Computed values

crystal	symmetry	system	functional	remark	result
gaseous As(tBu)	-	name: (tert-butyl)arsenic	B2GP-PLYP-D3(BJ)//ωB97X-D3(BJ)	not checked against measurements	IP_vert 8.31 eV; adiabatic ionization energy (rearranged cation) 7.82 eV; vertical electron affinity (VEA) 0.76 eV; adiabatic electron affinity EA_ad 0.85 eV; vertical detachment energy of the anion 0.84 eV
bare Mo(110)	-	C atom (in C5H13O2Si; bonded to 2 H and 2 C) of reacted Si(nPr)(OMe)3 (split into C5H13O2Si (on Mo) and CH3O (on Mo)), coverage 0.65 per nm²	PBEsol ΔSCF on r²SCAN+rVV10 geometries	its lab check passed, but had no case like this; other products may be lower	Fermi-referenced C 1s XPS binding energy calibrated to a single measured peak 285.03 eV
gas-phase dissociative ionization e⁻ + ZnMe(CF3) → Zn(CF3) + CH3⁺ + 2 e⁻	-	-	CCSD(T)//ωB97X-D3(BJ)	not checked against measurements	minimum energy thermochemically required for the reaction at 0 K 13.07 eV
gas-phase dissociative electron attachment e⁻ + SnH2(OMe) → SnH(OMe) + H⁻	-	-	CCSD(T)//ωB97X-D3(BJ)	not checked against measurements	minimum energy thermochemically required for the reaction at 0 K 0.73 eV
amorphous HfO₂ with 6.7 F/nm²	-	etch step *HfF5 + HCl(g) → *HfF5-Cl + H (on 1 O) (HCl splitting its H-Cl bond), at a site where one Hf atom starts bonded to F at 1.89, F at 2.06, F at 2.09, F at 2.15, F at 2.16, O at 1.96 Å, 1.19 nm² cell	transition-state theory on r²SCAN+rVV10	not checked against measurements; one patch of a glass that a learned potential made; one site of one small amorphous model; the surface is metastable, as it has a lower form	log10 of the pseudo-first-order rate constant in s⁻¹ per free site, from the gas at 1 Torr and 25 °C 3.8; log10 of the pseudo-first-order rate constant in s⁻¹ per free site, from the gas at 1 Torr and 250 °C 3.1; log10 of the pseudo-first-order rate constant in s⁻¹ per free site, from the gas at 1 Torr and 600 °C 2.9; log10 of the first-order rate constant in s⁻¹ for reaction of the adsorbed reactant at 25 °C 7.0; log10 of the first-order rate constant in s⁻¹ for reaction of the adsorbed reactant at 250 °C 8.9; log10 of the first-order rate constant in s⁻¹ for reaction of the adsorbed reactant at 600 °C 9.9
sapphire (Al₂O₃)	-	phosphorus at an interstitial site, in the lowest-lying minimum on its diffusion path	r2SCAN meta-GGA	a rival form or path lies close; not checked against measurements	defect relaxation volume in charge state -1 at E_F = E_VBM 24.2 Å³; relaxation volume for q = -1, E_F at the CBM 16.3 Å³
gas-phase reaction BiPh3 + NH3 → BiPh2(NH2) + C6H6	-	-	transition-state theory on ωB97M-V//PBE0-D3(BJ)	not checked against measurements; the barrier from the reactants' complex may be much higher	log10 of the pseudo-first-order rate constant in s⁻¹ at 100 Pa of co-reactant and 200 °C -15.6; log10 of the pseudo-first-order rate constant in s⁻¹ at 100 Pa of co-reactant and 300 °C -12.4; log10 of the pseudo-first-order rate constant in s⁻¹ at 100 Pa of co-reactant and 400 °C -10.1
C54 TiSi₂ 67° (-1 3 -1)/(-2 0 1) asymmetric GB	-	a < b < c setting	DFT (PBEsol)	not checked against measurements	GBE 1.26 J m⁻²
anatase TiO₂ with 1 Ti replaced by Te in a supercell of 8 formula units	-	stress-free, space group P-42m, the ideal anatase cell's axes a ≤ b, single domain at 0 K and fixed strain	DFT-LDA	the same calculation in r2SCAN+rVV10 missed its lab check; functionals disagree on whether it's polar; the gap is narrow, which makes responses unsure	differential permittivity along a averaged over fields from −1 to +1 MV/cm 91.9; a-axis polarisation induced by a field of 1 MV/cm 8.05 μC cm⁻²; energy-storage density W at E = 1 MV/cm (E ∥ a) 3.92 J/cm³
Ni on Pd(110) in pseudomorphic registry	-	-	DFT (PBEsol)	the same calculation in r2SCAN+rVV10 missed its lab check on wetting; two layers have merged into one denser, buckled layer	incremental formation energy per atom of layer 3 vs. unstrained bulk metal -0.18 eV
polar Pca2₁ ZrO₂ with cation-site fractions of 12.5% Y and 6.25% Mo	-	0 GPa, Zr₂₆Y₄Mo₂O₆₄ quasirandom supercell, single configuration, single domain, 1-axis on the long axis, 3-axis on the polarization vector as defined from cubic fluorite	r²SCAN+rVV10	not checked against measurements	piezoelectric tensor component e33 -1.98 C m⁻²; piezoelectric tensor component e31 -2.19 C m⁻²; piezoelectric tensor component e32 -2.06 C m⁻²; piezoelectric tensor component e15 -0.30 C m⁻²; piezoelectric tensor component e24 0.72 C m⁻²
free-standing Hf₀.₅Zr₀.₅O₂ slab (parent phase: tetragonal P42/nmc, orientation: (110), cation layers: 6)	-	indexed on a 3.6 × 3.6 × 5.2 Å cell, Hf and Zr in alternate planes, 1×2 cell, bare, held to its symmetry	one-shot HSE06 on r²SCAN+rVV10 orbitals and geometries	not checked against measurements; keeps its phase only while its symmetry is held; the k-mesh can miss a band edge	electron affinity E_vac − E_C (bulk E_C, avg. of both faces) 3.17 eV
cyclo[CH(SiH)CHCHCHCH](a) → Cp(a) + SiH(a) step on a NbSi₂(10-12) slab with Si termination	-	-	r²SCAN+rVV10//rev-vdW-DF2	the same calculation in rev-vdW-DF2 missed its lab check	intrinsic activation energy of the surface step, from the adsorbed reactant 0.50 eV
alpha-quartz SiO₂	-	phosphorus dopant on a silicon site next to fluorine at an interstitial site, charge +1, C1 symmetry, local vibrational mode: the only one, mainly a stretch of O-P	r2SCAN meta-GGA	its lab check passed, but had no case like this; may lie within the host's longitudinal optical band	harmonic frequency 1254 1/cm
Ba–OH bond cleavage in gas-phase Ba(OH)	-	-	B2GP-PLYP-D3(BJ)//ωB97X-D3(BJ)	not checked against measurements	D_0 4.46 eV
Pca2_1 ZrO₂ (100) slab in vacuum (6 cation layers)	-	polar c axis, coverage of 2 HF per 26 Å² on each face	LDA on r²SCAN+rVV10 geometries	not checked against measurements	surface energy per unit area (mean of both faces, relative to the crystal and free HF at 0 K) -1.04 J m⁻²; total energy referenced to the bulk monoclinic (P21/c) crystal and isolated HF molecules at T = 0 K -237.5 meV per cation; total energy of the corresponding bulk phase relative to the bulk m-phase (P21/c) 40.1 meV per cation; mean HF uptake energy per molecule, relative to the adsorbate-free film (negative if downhill) -2.228 eV
freestanding (100)-oriented brookite (Pbca) TiO₂ film 10 cation layers thick	-	indexing cell: 9.2 × 5.4 × 5.1 Å, adsorbates: none	r²SCAN+rVV10	not checked against measurements	surface energy per unit area (mean of both faces) 1.37 J m⁻²; unsigned vacuum potential jump ΔV_vac between opposite faces 0.02 eV
3C-SiC (F-43m) containing 1.8×10²¹ cm⁻³ of substitutional N_C (3.7% of the C sublattice)	-	periodic dopants in charge state q = 0, undoped lattice parameters from r2SCAN, w/o SOC	r2SCAN meta-GGA	not checked against measurements	Fermi energy referenced to the CBM (RBA, dopant-free host, same electron density) 0.711 eV; DOS at the Fermi level in the rigid-band approximation (undoped host, same electron density) 4.3e+21 per eV per cm³
CuAl2	I4/mcm	Al on Cu's site paired with one Cu vacancy	RPBE	the same calculation in r2SCAN missed its lab check on diffusion in compounds	effective formation energy at 300 °C and exact stoichiometry 1.30 eV
amorphous InZnO_x (In/Zn = 5/1)	-	In atom (neighbours O at 2.05, 2.07, 2.09 and 2.11 Å; H at 1.93 Å; nearest metal Zn at 3.11 Å; 1.93 Å from the defect) at interstitial H (charge -1; as H on metal; nearest metals In at 1.9 Å, In at 2.3 Å, Zn at 2.6 Å, Zn at 2.9 Å and In at 3.2 Å)	LAK ΔSCF on r²SCAN geometries	not checked against measurements; a learned potential made the glass; usually not the lowest form at this charge; without the cell's charged background, about 0.2 eV higher per unit of positive charge	ΔE_B(In 3d) with respect to the pristine-film In average -0.87 eV
a-In–Ga–Zn–O with cation ratio In:Ga:Zn = 10:1:1	-	O atom (of a hydroxyl; neighbours In at 2.10 Å (which has 6 O), In at 2.20 Å (6 O), In at 2.27 Å (6 O); H at 1.037 Å; 1.04 Å from the defect) at interstitial H (charge +1; as a hydroxyl; nearest metals In at 2.5 Å, In at 2.6 Å, In at 2.8 Å, In at 2.9 Å and In at 2.9 Å)	HSE06 ΔSCF on r²SCAN geometries	a learned potential made the glass; the structure isn't a minimum in HSE06; includes a lasting rearrangement of the glass; without the cell's charged background, about 0.2 eV higher per unit of positive charge	ΔE_B(O 1s) with respect to the pristine-film O average 0.79 eV
gas-phase reaction GaMe3(thf) → GaMe3 + THF	-	thf: tetrahydrofuran	CCSD(T)//PBE0-D3(BJ)	-	enthalpy of bond dissociation at 298 K 64.5 kJ/mol
hexagonal VB₂	-	-	r²SCAN + Boltzmann transport	this method missed its lab check	λ_a at 295 K, electron mean free path from (ρλ)_a/ρ_ph,a 8.87 nm; electron mean free path λ along c at 295 K, from the ρλ product and the phonon-limited resistivity 9.81 nm; electron mean free path along [100], weighted by contribution to the current, at 295 K 9.50 nm; current-weighted electron MFP along c at 295 K 10.3 nm
MoO₂Cl₂ on the 2×1 reconstructed Si(100) surface terminated by one H per dimer atom	-	molecularly adsorbed at 0.85 per nm²	RPA@PBEsol//r²SCAN+rVV10	not checked against measurements; at best metastable, as a reacted form is lower in r2SCAN+rVV10	E_slab+ads − E_slab − E_ads,free -0.35 eV
interstitial H near the interface of nitrided SiO2 on the polar faces of 4H-SiC	-	4.9 Å into the 4H-SiC from interface 1, the Si face, (0001), of 4H-SiC against nitrided SiO2, bonded to 1 C + 1 Si at charge +1, bonded to 4 Si at charge -1	HSE06 hybrid DFT	one site in one model; its depth differs with its charge; this method missed its lab check; includes rebonding	1D configuration coordinate offset ΔQ, charge states +1/-1 4.5 amu^½ Å
gas-phase reaction WCl4 → WCl3 + Cl	-	-	PBE0-D3(BJ)	-	ΔH_rxn at 298 K 368.5 kJ/mol; entropy of reaction at 298 K and 1 bar 136 J/(mol K)
gas-phase ion-pair formation e⁻ + Al(nPr)Cl2 → Al(nPr)Cl⁺ + Cl⁻ + e⁻	-	-	PBE0-D3(BJ)//ωB97X-D3(BJ)	not checked against measurements	minimum energy thermochemically required for the reaction at 0 K 8.04 eV
formation of Al(N(CH₃)₂)* and H* from AlH(N(CH₃)₂)* on the IrAl(110) surface terminated by Al and Ir atoms	-	-	rev-vdW-DF2	this method puts whole depositions too far uphill; a bond is so stretched that an adsorbate may be little more than its pieces	ΔE_rxn (species adsorbed separately) -0.11 eV
gas-phase reaction e + PCl₂(NCO) → PCl(NCO) + Cl⁺ + 2e	-	-	r²SCAN-D4//ωB97X-D3(BJ)	not checked against measurements	minimum energy thermochemically required for the reaction at 0 K 16.27 eV
gaseous CaBr2	-	name: calcium dibromide	binary-encounter-Bethe (BEB) theory on Hartree-Fock orbitals with an ωB97M-V threshold	not checked against measurements	maximum total electron-impact ionization cross section 12.2 Å²; peak position of the electron-impact ionization cross section 54 eV
reaction 6 Al(C2H5)3(g) + 1/2 [ScCl3]2(g) → Al3Sc(s) + 3 Al(C2H5)2Cl(g) + 12 C2H4(g) + 6 H2(g)	-	-	rev-vdW-DF2	this method missed its lab check, putting depositions too far uphill	ΔE_rxn (electronic) 10.41 eV; Δ_rG at 200 °C, p_i = 1 bar for every gas -0.09 eV; Δ_rG at 300 °C, p_i = 1 bar for every gas -1.93 eV; Δ_rG at 400 °C, p_i = 1 bar for every gas -3.76 eV
bixbyite In₂O₃	Ia-3	silicon dopant on an indium site next to interstitial oxygen, charge 0, spin 1/2, on the In site with 6 O at a mean 2.19 Å, about C1 symmetry, nucleus: O with 1 Si at 1.68 Å and 3 In at 2.15 to 2.36 Å, 4.56 Å from the atom with the most spin	r²SCAN on HSE06 geometries	this charge is never the stable one; in a test radical the isotropic part was over 25% off the all-electron value	¹⁷O isotropic hyperfine coupling constant -11.7 MHz; uniaxial hyperfine constant b of the oxygen-17 nucleus (A∥ = a + 2b) -4.83 MHz